Calculated properties

r²SCAN predicts that trigonal TaVCSi (P$\bar{3}$m1, no. 164) has a ΔH$_{f}$ of -0.57 eV per atom.

r²SCAN predicts that monoclinic ScGa$_{2}$ (P2$_{1}$/m, no. 11) has a unit-cell edge length a of 4.215 Å, a b-axis length of 3.724 Å, a lattice constant c of 7.313 Å, a calculated density of 5.572 g cm⁻³, a mean nearest-neighbour distance of 2.772 Å and a Ga–neighbour distance averaged over the 8 closest atoms of 2.862 Å.